Calculated properties

With r²SCAN+rVV10, we obtain for the reaction O-H* + Ru(dmbd)(CO)3 → O-Ru(CO)3(dmbd·H)* (Ru(dmbd)(CO)3 = tricarbonyl(2,3-dimethylbutadiene)ruthenium) at a full inhibitor layer of (dimethylamino)trimethylsilane (bound by SiMe3(NMe2) + H* → SiC3H9* + C2H7N; 2.8 per nm²), less one molecule per cell, on amorphous SiO2 with 4.1 OH per nm² (1.45 nm² cell) (remark: one patch of a glass that a learned potential made; the slab has a lower form) a d(H–C) of the reacting pair at the TS of 1.39 Å, a d(Ru–O) of the reacting pair at the TS of 2.20 Å, a d(O–H) of the reacting pair at the TS of 1.27 Å and a d(Ru–C) of the reacting pair at the TS of 2.30 Å.